First-principles data

HSE gives the (110) surface of CrTaC2 (P4/mmm) (6.5 Å film) a calculated band gap of 0.00 eV.